{"formula": "elementary step RuCl(CO)3* + * → RuCl(CO)2* + CO* on Ru(0001)", "xc": "r2SCAN+rVV10//rev-vdW-DF2", "remark": "this method puts whole depositions too far uphill", "reaction energy (each species adsorbed separately) [eV]": 0.27}